* clean Ru(0001) surface, C atom (bonded to 3 C and Pt) of intact adsorbed Pt(MeCp)Me3, adsorption density 0.99 nm⁻²: RPBE ΔSCF on r2SCAN+rVV10 geometries (remark: its lab check passed, but had no case like this; partly dissociated, with a bond stretched by over 18%; at best metastable, as a reacted form is lower) binding energy Eb of the carbon 1s level with respect to the Fermi energy after calibration to one experimental line 284.45 eV
* (0001) surface of β-Si3N4 with NH2 and NH coverages of 6.0 and 6.0 nm⁻², C atom (in C4H12NSi; bonded to 3 H and N; one of 2 alike) of the adsorbed product of the step N-H* + SiMe2(NMe2)2 → N-SiMe2(NMe2)* + HNMe2, adsorption density 0.67 nm⁻²: r2SCAN ΔSCF on r2SCAN+rVV10 geometries (remark: its lab check passed, but had no case like this; the product may have lower forms) C 1s core-electron binding energy (CEBE) from the adsorbate-free substrate's vacuum level on a scale anchored to one measured line 290.00 eV